According to r²SCAN+D3(BJ), BiS2 (space group C2/m) has a shortest Bi–neighbor distance in the first coordination shell of 2.616 Å and a longest Bi–neighbour distance in the first coordination sphere of 3.411 Å.

According to DFT-r2SCAN, As2 Bi1 Ca4 Mg2 Sb1 (space group Cm) has a shortest Bi–neighbor distance in the first coordination shell of 2.945 Å and a longest Bi–neighbour distance in the first coordination sphere of 3.307 Å.

At the DFT-HSE06 level, BiO2 (space group C2/c) shows a shortest Bi–neighbor distance in the first coordination shell of 2.081 Å and a longest Bi–neighbour distance in the first coordination sphere of 2.316 Å.